Computed values

SCAN gives Sc2HfCu2 (space group P-3m1, no. 164) a volume of 19 Å³/atom.
HISS predicts that MoP2 (space group C2/m, no. 12) (-3% (001) biaxial strain) has a volume of 14 Å³/atom.
r2SCAN predicts that ZnSnPAs (space group I2_12_12_1, no. 24) has a volume of 24 Å³/atom.
r2SCAN+D3(BJ)+SOC gives Hf2RuZn (space group Fm-3m) a volume of 17 Å³/atom.